Calculated properties

* MoSi2 [I4/mmm, tetragonal], Mo vacancy (VMo): r²SCAN (remark: this method missed its lab check on diffusion in compounds; uses lower magnetic states in which it wasn't relaxed; may not be converged with the cell's size) effective formation energy at 300 °C and exact stoichiometry 2.39 eV
* atomic Pd adsorbed on the Si-terminated (100) facet of PdSi (structure type MnP), ideal cut: RPBE (remark: not checked against measurements; its lowest form is Pd on Si's site plus Si adatom; a lower form of the defect may exist; may not be converged with the cell's size; another, rearranged cut of this plane is lower; this ideal face wouldn't be stable in equilibrium) effective formation energy with chemical potentials set by the stoichiometric bulk crystal at 300 °C 0.33 eV